Simulation summary

1. ordered Rb₀.₅Li₀.₅GaBr₄ [R-3, rhombohedral]: r2SCAN+rVV10 average Bader volume of Rb 30.4 Å³, average Bader volume of Li 4.0 Å³, average Bader volume of Ga 12.6 Å³, average Bader volume of Br 37.3 Å³